First-principles data

crystal & space group & theory & E_form [eV per atom] \\
\hline
NbRh & Pmma & GGA-PBE & -0.40 \\